Simulation summary

## Ti2RuRhCo2Al2 [P-4m2, no. 115]
PBEsol+SOC results
DOS within ~0.2 eV of EF: 0.481 states/eV per atom
maximum spin magnetic moment on a single atom: 0.431 μB
highest atom-resolved orbital moment mL in absolute value: 0.016 μB

## indium bismuthide [P-6m2, no. 187], ε_[0001] = +2%, uniaxial
TM results
remark: doubtful: it relaxed to a cell whose proportions differ from the given one's by over 8%
DOS within ~0.2 eV of EF: 0.532 states/eV per atom
average vF: 10.75 10⁵ m/s
ΔE vs. the undeformed cell: 1.975 meV/atom
applied uniaxial stress (σ > 0 for tension): 0.927 GPa

## Y4AsN2Se [P2/m, no. 10]
DFT (PBEsol) results
DOS within ~0.2 eV of EF: 0.255 states/eV per atom
G_Hill: 73.88 GPa
polycrystalline Young's modulus (Hill): 183.3 GPa
Poisson's ratio from the Hill-averaged bulk and shear moduli: 0.241
aggregate compressional wave velocity VP: 5.978 km/s
aggregate shear-wave velocity VS: 3.492 km/s

## Mg4Pd3Zn [R-3m, no. 166]
optPBE-vdW results
DOS within ~0.2 eV of EF: 0.350 states/eV per atom

## HfNbRuNi [P4mm, no. 99]
TASK results
remark: doubtful
DOS within ~0.2 eV of EF: 0.873 states/eV per atom

## RhGa2Al6 [P-62m, no. 189]
DFT (LDA) results
DOS within ~0.2 eV of EF: 0.271 states/eV per atom

## Mo2Cr2C3 [C2/m, no. 12]
OFR2 results
DOS within ~0.2 eV of EF: 0.689 states/eV per atom

## ordered InAlSb0.5P2.5 [I-4m2, no. 119], keeping the In2GaAl2P5 lattice
optB86b-vdW results
DOS within ~0.2 eV of EF: 0.254 states/eV per atom

## ZrFe2Sn [Fm-3m, no. 225], keeping the ZrRu2Sn lattice
WC results
DOS within ~0.2 eV of EF: 1.634 states/eV per atom
average vF: 1.773 10⁵ m/s
spin polarization near EF: -54.35 %
maximum spin magnetic moment on a single atom: 1.882 μB

## Ni3Sn [P6_3/mmc, no. 194], ε_[0001] = +2%, uniaxial
DFT (PBEsol) results
DOS within ~0.2 eV of EF: 0.619 states/eV per atom
ΔE vs. the undeformed cell: 3.931 meV/atom
applied uniaxial stress (σ > 0 for tension): 5.027 GPa

## Hf2NbAl [Cmcm, no. 63], ε_[001] = -2%, uniaxial
DFT (r2SCAN) results
DOS within ~0.2 eV of EF: 0.766 states/eV per atom
ΔE vs. the undeformed cell: 4.084 meV/atom
applied uniaxial stress (σ > 0 for tension): -3.209 GPa

## MoPtGa [Cmmm]
DFT (PBEsol) results
DOS within ~0.2 eV of EF: 0.598 states/eV per atom
G_Hill: 52.57 GPa
polycrystalline Young's modulus (Hill): 145.7 GPa
Poisson's ratio from the Hill-averaged bulk and shear moduli: 0.386
aggregate compressional wave velocity VP: 4.609 km/s
aggregate shear-wave velocity VS: 1.987 km/s

## Nb2TiTa2C5 [R3m]
DFT (PBEsol) results
remark: doubtful
DOS within ~0.2 eV of EF: 0.307 states/eV per atom

## Rh7Sn [Fm-3m, no. 225]
vdW-DF-cx results
DOS within ~0.2 eV of EF: 1.028 states/eV per atom

## CsBi2 [Fd-3m], on the lattice of RbBi2
DFT (LDA) results
remark: doubtful: the k-mesh, or the interpolation on it, may be too coarse
DOS within ~0.2 eV of EF: 0.324 states/eV per atom

## ordered VSi0.5Ge0.5 [Pmc2_1, no. 26], keeping the Ti2SiGe lattice
DFT (r2SCAN) results
DOS within ~0.2 eV of EF: 0.996 states/eV per atom